First-principles data

We ran r²SCAN+rVV10//rev-vdW-DF2 on the AlHBr<sub>2</sub>* → AlHBr* + Br* step on Al-terminated D0₂₃-ZrAl<sub>3</sub>(110) (remark: this method puts whole depositions too far uphill) and found that its reaction energy at infinite separation of the adsorbed species is 0.17 eV.
We ran RPBE//rev-vdW-DF2 on CH<sub>3</sub>C_ads → CH<sub>2</sub>C_ads + H_ads on aluminum-terminated NiAl(100) (remark: not checked against measurements) and found that its reaction energy at infinite separation of the adsorbed species is 0.30 eV.